r2SCAN+rVV10 shifted to the HSE06 gap gives C6H4AgNO2 (P2_1/c, no. 14) an onset of direct absorption at 1 per μm of 3.45 eV, a calculated onset above band gap of 0.06 eV, an onset of direct absorption at 10 per μm of 3.64 eV, a direct absorption at 589 nm of 0.00 per μm and an efficiency of an ideal solar cell 0.5 μm thick by direct absorption of 1.5 %.

r2SCAN+rVV10 predicts that AgCl8Pb2Sr (P2/m, no. 10) has a mean Bader charge (Ag) of 0.81 e, a mean Bader charge (Sr) of 1.64 e, a mean Bader charge (Pb) of 1.36 e and a mean Bader charge (Cl) of -0.65 e.

DFT-r2SCAN gives AsAu3 (Pmmn, no. 59) a volume of 19.6 Å³/atom.

DFT-r2SCAN predicts that B6OsTb2 (Pbam, no. 55) has a nearest neighbours (B–B) of 1.72 Å, a nearest neighbours (Os–B) of 2.35 Å and a nearest neighbours (Tb–B) of 2.61 Å.

DFT-r2SCAN gives Fe4Co3 (I4/mmm) a mean Bader basin volume (Fe) of 11.1 Å³ and a mean Bader basin volume (Co) of 11.9 Å³.

DFT-r2SCAN gives CaGeInPt2 (P4/nmm, no. 129) a shear modulus of 20.3 GPa, a Young's modulus of 57.3 GPa, a Poisson ratio of 0.41, a density of 10.2 g/cm³, a hydrostatic bulk modulus of 99.8 GPa and a universal anisotropy index of 1.7.

DFT-r2SCAN gives Li4O6PdZr (C2, no. 5) a mean Bader charge (Li) of 0.90 e, a mean Bader charge (Pd) of 1.38 e, a mean Bader charge (Zr) of 2.61 e and a mean Bader charge (O) of -1.27 e.

r2SCAN shifted to the HSE06 gap predicts that Ca12Al14O33 (C12A7) (I-4, no. 82) has a refractive index at 589 nm (across c) of 1.64 and a refractive index at 589 nm (along c) of 1.65. As measured, Ca12Al14O33 (I-43d) has a refractive index of 1.611 (at 589 nm). As measured, Ca12Al14O33 (mayenite, I-43d) has a refractive index of 1.643 (at 589 nm).

DFT-r2SCAN predicts that Mo4Ta2V3 (C2/m, no. 12) has a formation energy of -0.08 eV/atom.

DFT-r2SCAN predicts that Co3CrZr2 (R-3m, no. 166) has a formation energy of -0.12 eV/atom.

DFT-r2SCAN predicts that In3Zr4 (P6/mmm, no. 191) has a field gradient Vzz (In) of -12.3 ×10²¹ V/m², a field gradient's asymmetry (In) of 0.71, a quadrupole coupling size (In) of 230 MHz and a highest NQR line (In) of 36.7 MHz.

DFT-r2SCAN gives AgCaInMg (F-43m, no. 216) a mean Bader basin volume (Ca) of 14.0 Å³, a mean Bader basin volume (Mg) of 8.2 Å³, a mean Bader basin volume (Ag) of 31.9 Å³ and a mean Bader basin volume (In) of 38.2 Å³.

DFT-r2SCAN gives Ca2Pd4SnSi3 (P-4m2) a colour CIELAB (L*) of 86, a colour CIELAB (a*) of -2, a colour CIELAB (b*) of 12 and a colour CIELAB (C*) of 12.

DFT-r2SCAN predicts that HfO6S (Pnma, no. 62) has a field gradient Vzz (Hf) of 5.53 ×10²¹ V/m², a field gradient's asymmetry (Hf) of 0.51, a quadrupole coupling size (Hf) of 451 MHz, a highest NQR line (Hf) of 94.0 MHz, a field gradient Vzz (S) of 0.44 ×10²¹ V/m² and a field gradient's asymmetry (S) of 0.80.

r2SCAN+rVV10 predicts that AgAuBr4 (C2/c, no. 15) has an electron mass within layers of 1.1 m_e, an electron density of states mass of 1.1 m_e, an effective density of conduction states at 300 K of 3e+19 per cm³, a distance to the next conduction band of 0.41 eV, a hole mass of 1.3 m_e and a hole mass within layers of 1.1 m_e.

DFT-r2SCAN predicts that Ba2S4V (I4/mmm, no. 139) has a volume of 24.6 Å³/atom.

DFT-r2SCAN gives Au2Pd3Y2 (C2/m, no. 12) a calculated band gap with spin-orbit coupling of 0.00 eV.

r2SCAN+U gives CoO4Sr2 (P1, no. 1) an electrons per atom (filled shells, Co 3d) of 6.8, a band centre from the valence band top (filled shells, Co 3d) of -5.20 eV, an electrons per atom (filled shells, O 2p) of 5.1 and a band centre from the valence band top (filled shells, O 2p) of -2.36 eV.

r2SCAN+U predicts that F10Fr4Np (I4/m, no. 87) has an electrons per atom (filled shells, Np 6d) of 1.3, a band centre from the valence band top (filled shells, Np 6d) of -4.64 eV, an electrons per atom (filled shells, Np 5f) of 3.3, a band centre from the valence band top (filled shells, Np 5f) of -2.93 eV, an electrons per atom (filled shells, F 2p) of 5.5 and a band centre from the valence band top (filled shells, F 2p) of -2.64 eV.

DFT-r2SCAN predicts that V3Mn2 (P4/mmm) has an interband ε2 (3 eV) of 24 and an interband ε2 (5 eV) of 9.2.

DFT-r2SCAN predicts that Cs3O8Se2Tl (P-3m1, no. 164) has a mean Bader basin volume (Cs) of 35.9 Å³, a mean Bader basin volume (Tl) of 27.5 Å³, a mean Bader basin volume (Se) of 8.6 Å³ and a mean Bader basin volume (O) of 18.3 Å³.

DFT-r2SCAN predicts that Al4CaMn (Pmma, no. 51) has a quadrupole coupling size (Mn) of 13.3 MHz and a highest NQR line (Mn) of 3.60 MHz.

r2SCAN+U predicts that BaMnF6 (Fm-3m) has a volume of 21.1 Å³/atom.

DFT-r2SCAN predicts that Au2Ba4Pt (C2/m, no. 12) has an interband ε2 (0.5 eV) of 45, an interband ε2 (0.75 eV) of 28, an interband ε2 (1 eV) of 19, an interband ε2 (1.25 eV) of 17, an interband ε2 (1.5 eV) of 15 and an interband ε2 (2 eV) of 6.2.